We ran LDA on tetragonal (P42/nmc) Hf0.5Zr0.5O2 with In on 3.12% of the cation sites and Ta on 3.12% of the cation sites (stress-free, one quasi-random Hf15Zr15InTaO64 cell) (remark: the same calculation in r2SCAN+rVV10 missed its lab check; the cell is held, and may deform if free) and found that its orientationally averaged static dielectric constant, clamped cell is 58.4, its smallest principal static relative permittivity, strain-clamped is 19.0, its intermediate principal static dielectric constant at constant strain is 74.7 and its highest principal static k value at fixed strain is 81.6.

We ran r²SCAN+rVV10 on polar o-HfO2 with 9.38% of the cations replaced by Be and 4.69% of the O sites left vacant as compensation (fully relaxed, single Hf29Be3O61 SQS) (remark: the polar phase is strongly distorted; a more distorted form of the stress-free polar phase is lower) and found that its orientationally averaged static dielectric constant, clamped cell is 22.0, its κ along the long axis a (static, fixed strain) is 19.0, its κ along b (static, fixed strain) is 22.1 and its static k value along the polar c axis at fixed strain is 25.0.

When monoclinic P21/c Hf0.5Zr0.5O2 doped with 6.25% Ti on the cation sites (in-plane cell vectors of the polar phase's (001) plane scaled by +1% biaxial strain, own orientation of lowest energy, one special quasi-random Hf15Zr15Ti2O64 cell) is calculated with PBEsol (remark: not checked against measurements), the orientationally averaged static dielectric constant, clamped cell is 21.4, the out-of-plane static dielectric constant (constant strain, long axis parallel to the film normal, twofold axis perpendicular to it) is 17.3, the tr(ε∞)/3 is 5.29, the smallest principal static relative permittivity, strain-clamped is 16.9, the intermediate principal static dielectric constant at constant strain is 23.3 and the highest principal static k value at fixed strain is 24.1.

We ran PBEsol on polar o-HfO2 with 3.12% of the cations replaced by Ca and 1.56% of the O sites left vacant as compensation ((001) film, εxx = εyy = +2%, single SQS cell (Hf31CaO63)) (remark: not checked against measurements) and found that its orientationally averaged static dielectric constant, clamped cell is 24.8, its through-thickness static dielectric constant at fixed strain is 25.1, its tr(ε∞)/3 is 5.06, its κ along the long axis a (static, fixed strain) is 21.5, its κ along b (static, fixed strain) is 27.9 and its static k value along the polar c axis at fixed strain is 25.1.